DFT results

C54 TiSi2(001) / 7 atomic planes of N-terminated rock-salt TiN(111) / hcp Ru(0001) junction, listed from the bottom up, matched at 3:7:9 surface cells, strained by up to 2.7%, each crystal's close-packed rows turned from the last one's by 18° then 19°, with a the shortest axis and c the longest
functional: r2SCAN meta-GGA
remark: an idealized interface
interlayer spacing (between the TiN and the upper Ru): 1.76 Å
shortest N-Ru distance (between the TiN and the upper Ru): 2.00 Å
shortest Ti-Ru distance (between the TiN and the upper Ru): 2.82 Å

elemental silicon (Si) in No. 227, Ga_Si at the ISF on the (111) plane, charge -1
functional: r²SCAN (VASP)
Bader charge of Ga (on the site nearest the fault plane): 0.1 e
shortest Ga-Si distance (on the site nearest the fault plane): 2.383 Å
displacement of Ga off its site (on the site nearest the fault plane): 0.01 Å
Bader charge of Ga (far from the fault): 0.1 e
shortest Ga-Si distance (far from the fault): 2.377 Å
displacement of Ga off its site (far from the fault): 0.00 Å